First-principles data

Be6P2BiAs in Fmm2, orthorhombic by DFT (PBE) (remark: doubtful: the cell and its end members may not have kept one structure) -> mixing enthalpy with respect to Pmm2 Be3PAs and Pmm2 Be3PBi 5.809 meV per atom